DFT results

Within HSE06, the Co_Hf defect in baddeleyite-type hafnium oxide (net spin 3 μB at charge +2 and 2 μB at charge +1, in a metastable form at charge +1) (remark: the same atoms are lower as another defect; the spin is unsure; a real capture probably passes through an excited state; the host also self-traps holes; from an extrapolated curve; such barriers missed their lab check, and real ones can be far lower) is found to have a Marcus capture barrier (hole capture at charge +1) of 0.08 eV.
The Mn_i defect in diamond cubic silicon [Fd-3m] (net spin 4 μB at charge +1 and 3 μB at charge 0) was studied in DD-r²SCAN (remark: such barriers missed their lab check, and real ones can be far lower), where its Marcus capture barrier (electron capture at charge +1) equals 0.20 eV and its Marcus capture barrier (hole capture at charge 0) equals 1.72 eV.